Q: What does r²SCAN give for the scandium zinc silicide Sc₂ZnSi₂ (No. 127)?
A: The Sc 3d electron count per atom (filled states) is 2.1, the occupied Sc 3d band center relative to the Fermi level is -2.09 eV, the Zn 3d electron count per atom (filled states) is 9.9, the occupied Zn 3d band center relative to the Fermi level is -7.68 eV, the Si 3p electron count per atom (filled states) is 3.3 and the occupied Si 3p band center relative to the Fermi level is -3.44 eV.